| crystal | case | theory | shortest nonbonded Cl···Ag distance between adsorbate Cl and surface Ag [Å] | maximum change in B–Cl bond length upon adsorption [Å] |
|---|---|---|---|---|
| adsorbed BCl3 on bare Ag(111) | non-dissociative adsorption, θ = 0.87 nm⁻² | r2SCAN+rVV10 | 3.28 | 0.003 |